First-principles data

| Compound | Symmetry | Case | Method | Remark | Result |
|---|---|---|---|---|---|
| cassiterite (tin(IV) oxide) | - | vanadium at an interstitial site, in the most stable geometry along its diffusion pathway | r2SCAN meta-GGA | an unsure charge correction; not checked against measurements | relaxation volume for q = +4, EF at the VBM 11.6 Å3; relaxation volume for q = +4, EF at the CBM 45.9 Å3 |
| monoclinic hafnium(IV) oxide | P2₁/c, #14 | La-H pair (La_Hf–Hᵢ), lowest-energy structure taken separately for each charge | r2SCAN meta-GGA | not checked against measurements | relaxation volume for q = +1, EF at the VBM 13.2 Å3; relaxation volume for q = +1, EF at the CBM 14.1 Å3 |
| 4H-carborundum | - | C-C pair (CSi–CSi), lowest-energy structure taken separately for each charge | r2SCAN meta-GGA | not checked against measurements | relaxation volume for q = +1, EF at the VBM -15.3 Å3; relaxation volume for q = +1, EF at the CBM -14.9 Å3; strain derivative of the defect formation energy, dE_f/dε, for biaxial tension in the (001) plane, q = +1, EF at the VBM 309 meV/%; minimum ∂E_form/∂ε over orientations, uniaxial tension along [100] with lateral relaxation, charge state +1, Fermi level at Ev 61 meV/%; upper limit over orientations of the formation energy vs. tensile strain slope, uniaxial stress along [100], charge +1, Fermi energy at the valence band edge 202 meV/% |
| bixbyite diindium trioxide | Ia-3, #206 | Mg-vacancy pair (MgIn–VIn), lowest-energy structure taken separately for each charge | HSE06 hybrid DFT | not checked against measurements | relaxation volume for q = -1, EF at the VBM -1.4 Å3; relaxation volume for q = -1, EF at the CBM -7.3 Å3 |
| bixbyite yttrium sesquioxide | - | Ge-H pair (Ge_Y–Hᵢ), lowest-energy structure taken separately for each charge | r2SCAN meta-GGA | not checked against measurements | relaxation volume for q = +2, EF at the VBM -6.8 Å3; relaxation volume for q = +2, EF at the CBM 1.9 Å3; biaxial strain coefficient of the defect formation energy ((001) plane, tensile positive), lowest value over all orientations, charge state +2, Fermi energy at the valence-band edge 26 meV/%; biaxial strain coefficient of the defect formation energy ((001) plane, tensile positive), highest value over all orientations, charge state +2, Fermi energy at the valence-band edge 95 meV/%; minimum ∂E_form/∂ε over orientations, uniaxial tension along [110] with lateral relaxation, charge state +2, Fermi level at Ev -11 meV/%; upper limit over orientations of the formation energy vs. tensile strain slope, uniaxial stress along [110], charge +2, Fermi energy at the valence band edge 47 meV/% |
| alpha-aluminum(III) oxide | R-3c, #167 | La-Mg pair (LaAl–MgAl), lowest-energy structure taken separately for each charge | HSE06 hybrid DFT | not checked against measurements | Ω_rel at q = 0 21.3 Å3 |
| diamond cubic elemental silicon | - | N-Te pair (NSi–TeSi), lowest-energy structure taken separately for each charge | r2SCAN meta-GGA | - | relaxation volume for q = +1, EF at the VBM -9.0 Å3; relaxation volume for q = +1, EF at the CBM -11.8 Å3; strain derivative of the defect formation energy, dE_f/dε, for biaxial tension in the (001) plane, q = +1, EF at the VBM 69 meV/%; minimum ∂E_form/∂ε over orientations, uniaxial tension along [110] with lateral relaxation, charge state +1, Fermi level at Ev -45 meV/%; upper limit over orientations of the formation energy vs. tensile strain slope, uniaxial stress along [110], charge +1, Fermi energy at the valence band edge 110 meV/% |
| cubic gallium monoarsenide | - | Mo at an interstitial site (Moᵢ), in the most stable geometry along its diffusion pathway | r2SCAN meta-GGA | this method missed its lab check | Ω_rel at q = 0 7.9 Å3 |
| monoclinic zirconium(IV) oxide | - | Si-Sr pair (SiZr–SrZr), lowest-energy structure taken separately for each charge | DD-r²SCAN | not checked against measurements | relaxation volume for q = -2, EF at the VBM 23.2 Å3; relaxation volume for q = -2, EF at the CBM 22.5 Å3; strain derivative of the defect formation energy, dE_f/dε, for biaxial tension in the (001) plane, q = -2, EF at the VBM -133 meV/%; strain derivative of the defect formation energy under uniaxial tension along [100], charge state -2, Fermi level at the VBM -171 meV/% |
| wurtzite aluminium nitride | - | C-Ca pair (CN–CaAl), lowest-energy structure taken separately for each charge | r2SCAN meta-GGA | not checked against measurements | Ω_rel at q = 0 14.6 Å3; biaxial strain coefficient of the formation energy, (001) plane, tensile strain positive, charge state q = 0 -311 meV/%; strain derivative of the defect formation energy for uniaxial stress along [100] (tensile strain positive), charge state 0, minimum over defect orientations -143 meV/%; highest slope of formation energy vs. tensile strain among defect orientations, uniaxial stress along [100], charge 0 -95 meV/% |
| α-quartz silicon(IV) oxide | P3₂21, #154 | Al-S pair (AlSi–SO), lowest-energy structure taken separately for each charge | HSE06 hybrid DFT | not checked against measurements | relaxation volume for q = +1, EF at the VBM -3.1 Å3; relaxation volume for q = +1, EF at the CBM 13.8 Å3; strain derivative of the defect formation energy, dE_f/dε, for biaxial tension in the (001) plane, q = +1, EF at the VBM 52 meV/%; minimum ∂E_form/∂ε over orientations, uniaxial tension along [100] with lateral relaxation, charge state +1, Fermi level at Ev -69 meV/%; upper limit over orientations of the formation energy vs. tensile strain slope, uniaxial stress along [100], charge +1, Fermi energy at the valence band edge 90 meV/% |
| B4 zinc monoxide | - | N-Na pair (NO–NaZn), lowest-energy structure taken separately for each charge | HSE06 hybrid DFT | not checked against measurements | relaxation volume for q = +2, EF at the VBM 26.1 Å3; relaxation volume for q = +2, EF at the CBM 31.3 Å3; strain derivative of the defect formation energy, dE_f/dε, for biaxial tension in the (001) plane, q = +2, EF at the VBM -287 meV/%; minimum ∂E_form/∂ε over orientations, uniaxial tension along [100] with lateral relaxation, charge state +2, Fermi level at Ev -109 meV/%; upper limit over orientations of the formation energy vs. tensile strain slope, uniaxial stress along [100], charge +2, Fermi energy at the valence band edge -57 meV/% |